Simulation summary

compound & space group & case & method & remark & result & experimental value \\
\hline
ZrHfO4 & #11 & substitutional F on the O site (site 3 of 4), 12.5% F substitution & DFT (PBEsol) & - & total magnetization of the cell 1 Bohr magnetons; largest single-site spin moment (m_max) 0.288 Bohr magnetons & - \\
AuPd2 (001) & #63 & thickness t = 9.9 Å & revPBE & - & vacuum work function 5.04 eV & - \\
Cd4AgCu7 & #38 & - & DFT (PBE) & - & mass density 8.903 g/cm³; mean nearest-neighbour distance 2.636 angstrom; lattice parameter a 8.091 angstrom; length of lattice vector b 5.078 angstrom; c 9.100 angstrom; mean separation ⟨d⟩ between copper and its 6 closest neighbors 2.546 angstrom & - \\
Zr2N (001) & #136 & thickness t = 6.6 Å & r2SCAN+rVV10 & doubtful: it includes the strain energy of another functional's geometry & surface energy σ 2.58 J m⁻² & - \\
SnZr3Sr4O12 & #83 & - & DFT (PBE) & - & mass density 5.523 g/cm³; mean nearest-neighbour distance 2.198 angstrom; lattice parameter a 5.796 angstrom; c 8.365 angstrom; mean separation ⟨d⟩ between tin and its 6 closest neighbors 2.086 angstrom; mean separation ⟨d⟩ between zirconium and its 6 closest neighbors 2.100 angstrom & - \\
Al4SbAs3 & #215 & substitutional Se on the Sb site, 1 in every 4 substituted & PET-OMat-S (machine-learned potential) & - & substitution energy -1.06 eV & - \\
HgZn5Se6 & Pm & neutral Zn vacancy (site 1 of 5), 24-atom cell, from the pure elements & MACE-MPA-0 (machine-learned potential) & - & E_form 2.45 eV & - \\
InSbSe3 & #160 & - & vdW-DF-cx & - & heat of formation -0.39 eV/atom & - \\
Ga4AlN3P2 & R3m & (11-20) surface, 6.8 Å film & r2SCAN meta-GGA & doubtful: it includes the strain energy of another functional's geometry & surface energy σ 0.63 J m⁻² & - \\
BiSbSe2Te & - & neutral vacant Sb site in a sheet, 20-atom supercell, referenced to the pure elements & r2SCAN meta-GGA & doubtful: it includes the strain energy of another functional's geometry & E_form 2.17 eV & - \\
AlGa3O6 & #8 & - & DFT (PBE) & - & heat of formation -2.13 eV/atom & - \\
zinc-blende BP (110) & #216 & thickness t = 20.9 Å & r2SCAN+rVV10 & - & IP 5.69 eV & - \\
Ge2CO2 & #119 & - & MACE-MPA-0+D3(BJ) (machine-learned potential) & without LO-TO splitting & top zone-centre optical mode 662 1/cm & - \\
WNbTa2O8 & #2 & - & r2SCAN meta-GGA & - & mean separation ⟨d⟩ between tantalum and its 6 closest neighbors 2.041 angstrom & - \\
TaPbS2 & P63/mmc & neutral S vacancy, 32-atom cell, from the pure elements & DFT (PBEsol) & doubtful & E_form 3.25 eV & - \\
TcReAg2O8 & #82 & neutral vacant O site (next to 1 Tc), calculated in a cell of 24 atoms & RPBE & - & calculated largest energy gap near the Fermi level 1.022 eV; calculated gap between the highest occupied and lowest unoccupied levels 1.022 eV & - \\
GaIn2Te2Se & #156 & neutral vacant Se site, 24-atom supercell, referenced to the pure elements & MACE-MPA-0 (machine-learned potential) & - & E_form 1.31 eV & - \\
Pt3Pd5GeSi7 & #6 & - & DFT (PBEsol) & - & volume per atom 14.8 Å³ per atom & - \\
MoSeTe & #186 & 2D slab, thickness of 3 layers & DFT-LDA & doubtful & electron affinity (EA) 3.69 eV & - \\
cubic InN & - & - & r2SCAN meta-GGA & - & longitudinal wave speed cL in a polycrystal 5.570 km/s; transverse acoustic velocity vT in polycrystalline form 2.822 km/s; θD from the mean sound velocity 376.7 K & InN (P63mc): Debye temperature = 660 K (calorimetric, fit over narrow temperature range, heat capacity Debye fit) \\
TlScCs2Cl6 & #225 & - & DFT (PBEsol) & - & volume per atom 32.6 Å³ per atom & - \\
AlGaSb2 (11-20) & #160 & thickness t = 8.6 Å & DFT-LDA & - & mean nearest-neighbour distance 2.626 angstrom; film thickness t from the outermost nuclear positions 7.133 angstrom; minimum atomic pair distance r_min 2.604 angstrom & - \\
NbTiAl10 & P312 & Sn substituting for Al (site 2 of 5), 1 in 30 & DFT (PBE) & - & density of states within about 0.4 eV of the Fermi energy 0.566 states/eV per atom & - \\
AuAgF4 & #140 & neutral vacant Ag site, calculated in a cell of 24 atoms & vdW-DF-cx & - & calculated largest energy gap near the Fermi level 1.162 eV; calculated gap between the highest occupied and lowest unoccupied levels 0.000 eV & - \\
AlSc2YN4 & #10 & substitutional Zr on the Y site, 1 in every 4 substituted & DFT (PBEsol) & - & lattice parameter a 5.477 angstrom; length of lattice vector b 3.164 angstrom; c 5.507 angstrom; average distance from the dopant site to its 6 nearest neighbors 2.213 angstrom; relative variation of the volume per atom -1.671 % & - \\
Al2PAs & #115 & neutral antisite Al on the P sublattice, 32-atom supercell, referenced to the pure elements & r2SCAN meta-GGA & doubtful: it includes the strain energy of another functional's geometry & E_form 4.41 eV & - \\
BiSbSeTe2 & #160 & 2D slab, 1 layer thick & r2SCAN+rVV10 & doubtful & IP 5.13 eV & - \\
WK2Cl6 & #225 & - & r2SCAN meta-GGA & - & heat of formation -1.53 eV/atom & formation enthalpy = -1380 kJ/mol, or -1.589 eV/atom (single crystal, 298 K) \\
WHfN2O2 (010) & #7 & thickness t = 10.1 Å & DFT (PBEsol) & - & electron affinity (EA) 5.13 eV & - \\
α-GeTe & R3m & Ga substituting for Ge, 1 in 16 & vdW-DF-cx & doubtful & substitution energy -0.01 eV & - \\
CuCdMg4O6 & #10 & neutral vacant O site (site 3 of 4), calculated in a cell of 24 atoms & PBEsol0 & - & calculated largest energy gap near the Fermi level 0.879 eV & - \\
Ag3Cu5 & #139 & - & WC & - & calculated Eg 0.00 eV & - \\